Computed values

1. cubic InAl3P4 (space group P-43m, no. 215), point defect B_Al, alloy with an ordered atomic arrangement: DFT-HSE06 shortest B–P bond length, q = 0 2.08 angstrom, B displacement from the ideal lattice site, charge state 0 0.01 angstrom